A Ga atom (bonded to 4 O; 2.76 Å from the defect) at an O vacancy holding two H (charge 0; as two H on metals; the missing O was bonded to 3 In and 1 Zn; nearest metals Zn at 1.9 Å, In at 2.2 Å, In at 2.2 Å, In at 2.3 Å and Zn at 3.0 Å) in non-crystalline InGaZnO4 was studied in r²SCAN (remark: such values missed their lab check; a learned potential made the glass), where its C_Q (e²qQ/h) of ⁷¹Ga equals -18.4 MHz and its EFG asymmetry parameter η equals 0.69.